Computed values

| crystal | space group | functional | remark | net magnetic moment μ [Bohr magnetons per atom] | measured |
|---|---|---|---|---|---|
| MgAl15Hf7AsO40 | Pm | r²SCAN0 | - | 0.00 | - |
| Sc6BaSe9 | P-31m | DFT-r2SCAN | - | 0.00 | - |
| Sc4Se3SCl4 | Cmm2 | r²SCAN+D4 | - | 0.00 | - |
| wurtz-stannite ZnCu2SiS4 | - | DFT-HSE06 | - | 0.00 | - |
| MgAl2SnN4 | Pc | DFT-r2SCAN | - | 0.00 | - |
| Mo4V2Ti10N15 | I4/mmm | DFT-r2SCAN | - | 0.03 | - |
| Sn6As4OS | P1 | DFT-r2SCAN | - | 0.00 | - |
| Ac2BaGeSe2 | Pmmn | r²SCAN+rVV10 | - | 0.00 | - |
| MoNb2B2 | P4/mbm | DFT-r2SCAN | - | 0.00 | - |
| Ti6Sc2N7 | P4_332 | DFT-r2SCAN | - | 0.00 | - |
| Sn8PdZn15O32 | Cmm2 | r²SCANh | the magnetic order is undecided | 0.04 | - |
| Tm | Fm-3m | DFT-r2SCAN | 4f moments left out | 0.00 | Tm (phase not stated): saturation moment per atom 7.14 μB (near 0 K) |
| TiBaN2 | P2_1/c | r²SCAN+rVV10 | - | 0.00 | - |
| KLiCu2Si4O12 | C2/m | HSEsol | - | 0.00 | - |
| CaGe3Se6 | R3 | DFT-r2SCAN | - | 0.00 | - |
| AlV2O4 | Cmmm | DFT-r2SCAN | - | 0.00 | - |